ScYN2 [P4/nmm] was studied in MACE-MPA-0 (machine-learned potential), where its B0 equals 178 GPa.